Computed values

Within LDA, Ti2Te5S in Pm is found to have an electronic density of states near the Fermi level (within about 0.4 eV) of 0.348 states/eV per atom.
Pd2Zn3 in R-3m was studied in PBEsol, where its minimum optical phonon frequency ω_min at the Γ point (imaginary modes negative) equals 114.7 1/cm.